First-principles data

| Compound | Space group | System | Method | CBM depth below vacuum [eV] |
|---|---|---|---|---|
| (100) KB5O7(OH)2·H2O surface | P2_1/c | outermost layer H, subsurface O2H, from the bulk band edges | r2SCAN+rVV10 | 0.50 |
| Cs2B12H12 | Fm-3 | (331) surface, ending in H over half a plane of H, BH (out of B2H), H (out of BH), B (out of BH), B (out of B2H), B, CsH, half a plane of H, B, B, H and B, from the bulk band edges | r²SCAN | 1.39 |
| (110) MgV2O4 surface | I4_1/a | outermost layer a half-occupied layer of Mg, subsurface V2O4, pattern: 1 of 2 that end so, from the bulk band edges | r2SCAN+U | 2.77 |
| okayamalite (Ca2SiB2O7) | - | (201) slab, outermost layer 2 O, subsurface O, from the bulk band edges | r²SCAN | 0.31 |
| (130) Na2LiGaAs2 surface | Cmce | outermost layer Na, subsurface As, Na, LiGa, As, Na and As, from the bulk band edges | r²SCAN | 1.86 |
| (112) Zr2Pt2GaBi surface | I-42d | outermost layer GaBi, subsurface Pt, from the bulk band edges | r²SCAN | 3.99 |
| (011) SrCuScTe2S surface | Cmcm | outermost layer Cu, subsurface Te, from the bulk band edges | r²SCAN | 4.40 |
| (001) BaSc2Si3O10 surface | P2_1/m | outermost layer 2 O (out of BaO2), subsurface Ba (out of BaO2) and Si2O2, from the bulk band edges | r²SCAN | 1.42 |
| (001) beryllium diphosphide surface | P4_12_12 | outermost layer BeP, subsurface 2 P, from the bulk band edges | HSE | 3.71 |
| (001) CaLa2Se4 surface | I-42d | outermost layer a half-occupied layer of La, subsurface 2 Se, from the bulk band edges | HSE | 2.44 |
| MgCdSi2As4 | I-4 | (101) surface, ending in half a plane of As over Mg, from the bulk band edges | r²SCAN | 3.26 |
| (111) Cu3GaAl2Se6 surface | C2 | outermost layer 3 Cu, subsurface 3 Se, 3 Cu, 3 Se and Ga2Al, from the bulk band edges | HSE | 3.77 |